Simulation summary

Compound & Symmetry & System & Theory & Remark & Calculated energy band gap [eV] & measured \\
\hline
YLaSr2O8 & #8 & - & hybrid DFT (HSE06) & - & 0.00 & - \\
Rh2Ta & #65 & - & DFT-LDA & - & 0.00 & - \\
Al2Ca4N & #141 & - & hybrid DFT (HSE06) & - & 0.00 & - \\
magnesium orthovanadate (Mg3V2O8) & #166 & (0001) facet, film 4.6 angstroms in thickness & HSEsol & - & 1.61 & bulk Mg3V2O8 (Cmce): optical gap 3.85 eV (fundamental absorption boundary, optical absorption) \\
plutonium oxychloride (PuOCl) & #129 & (100) facet, film 3.9 angstroms in thickness & hybrid DFT (HSE06) & doubtful & 2.67 & - \\
Hf2ZrSnS8 & Pm & sheet, 1 layer & HSE03 & - & 1.54 & - \\
Mg2C & Fm-3m & (111) surface, 15.7 Å film & SCAN & - & 1.04 & - \\
V2CSn MAX phase & - & (11-20) facet, film 4.6 angstroms in thickness & r2SCAN+D3(BJ)-ATM+SOC & - & 0.00 & - \\